interfacial H in the Ir(111)/Si$_{3}$N$_{4}$(0001) coincidence interface (beta polymorph of Si$_{3}$N$_{4}$), one solute per 1.60 nm² of interface, lattice-matched at 25:3 surface cells with a 30° twist, mismatch strain of 3.2% and 3.2% taken up by Si$_{3}$N$_{4}$ by RPBE (remark: not checked against measurements; an idealized interface, with no sites tried inside the Si3N4) → impurity segregation energy at the preferred site with respect to an interstitial position in bulk Ir (negative = exothermic) -1.92 eV